crystal	symmetry	system	method	remark	result
In2CoNiSb2	R3m, no. 160	(10-10) biaxial strain, ε = +1%	PET-OMat-S (machine-learned potential)	without LO-TO splitting	highest-frequency Γ mode without LO–TO splitting 182 cm⁻¹
Ca2IrZn6	P-3m1, no. 164	-	r²SCAN+rVV10+SOC	-	formation energy -0.3 eV atom⁻¹